Simulation summary

[GGA-PBEsol] 2×1 Si₀.₂₅Ge₀.₇₅(001) with an adlayer of hydrogen everywhere but the reacting site, band of the antisymmetric deformation of SiH3 bonded to Si (4 modes per cell) at the reacting site after the step Si2H6(g) → SiH3* + SiH3* (at the two atoms of one dimer (bare Si and bare Si)), 2.5 nm² cell (remark: the product may have lower forms): intensity-weighted ⟨ν̃_harm⟩ = 885 1/cm
[r²SCAN+rVV10//rev-vdW-DF2] reaction Ru(C2H4)Cp(CO)2* → RuCp(CO)2* + C2H4* on Ru(10-15) (remark: the same calculation in rev-vdW-DF2 missed its lab check; the saddle is mainly another motion than the bond's breaking): activation energy from the adsorbed reactant = 0.11 eV